At the DFT (PBEsol) level, MgLi (Cmme, #67) (2/2 superlattice) shows a mass per unit volume of 1.277 g cm⁻³, a nearest-neighbor distance averaged over all atoms of 2.915 Å, an a of 4.753 Å, a lattice constant b of 4.774 Å, a unit-cell parameter c of 7.161 Å and a mean interatomic distance between magnesium and its 12 nearest neighbouring atoms of 3.152 Å.
At the DFT (r2SCAN) level, KO3Cl phase II (R3m) shows a mass per unit volume of 2.558 g cm⁻³, a nearest-neighbor distance averaged over all atoms of 1.769 Å, an a of 5.748 Å and a mean distance between the potassium site and the 9 closest atoms of 2.931 Å. In the lab, KO3Cl (monoclinic, P21/m) shows a density of 2.338 g/cm³ (293 K).
According to DFT (PBEsol), sodium (Na) (R-3m, #166) has a mass per unit volume of 1.050 g cm⁻³, a nearest-neighbor distance averaged over all atoms of 3.592 Å and a mean interatomic distance between sodium and its 8 nearest neighbouring atoms of 3.615 Å. In the lab, Na (β, bcc, Im-3m) shows a density of 0.97 g/cm³ (293 K).
According to DFT (PBEsol), Zn₂BeS₃ (P3m1, #156) has a mass per unit volume of 3.720 g cm⁻³, a nearest-neighbor distance averaged over all atoms of 2.205 Å, an a of 3.670 Å, a unit-cell parameter c of 9.028 Å and a mean distance between the beryllium site and the 4 closest atoms of 2.175 Å.
At the DFT (PBEsol) level, Al₆VTa (Cmmm, #65) shows a mass per unit volume of 5.424 g cm⁻³, a nearest-neighbor distance averaged over all atoms of 2.667 Å, an a of 5.361 Å, a lattice constant b of 8.390 Å, a unit-cell parameter c of 5.361 Å and a mean interatomic distance between vanadium and its 12 nearest neighbouring atoms of 2.774 Å.
At the DFT (PBEsol) level, tantalum diantimonide (TaSb₂) (I4/mcm, #140) shows a mass per unit volume of 10.91 g cm⁻³, a nearest-neighbor distance averaged over all atoms of 2.884 Å, an a of 6.691 Å, a unit-cell parameter c of 5.773 Å and a mean distance between the tantalum site and the 10 closest atoms of 2.914 Å.
At the DFT (PBEsol) level, TaAl2B6 (R-3m) shows a mass per unit volume of 6.357 g cm⁻³, a nearest-neighbor distance averaged over all atoms of 1.949 Å, an a of 5.169 Å, a unit-cell parameter c of 10.15 Å, a mean interatomic distance between aluminum and its 12 nearest neighbouring atoms of 2.414 Å and a mean interatomic distance between tantalum and its 12 nearest neighbouring atoms of 2.416 Å.
At the DFT (PBEsol) level, In2AlAs3 (I-4m2) shows a mass per unit volume of 5.063 g cm⁻³, a nearest-neighbor distance averaged over all atoms of 2.553 Å, an a of 4.210 Å, a unit-cell parameter c of 17.82 Å and a mean distance between the arsenic site and the 4 closest atoms of 2.578 Å.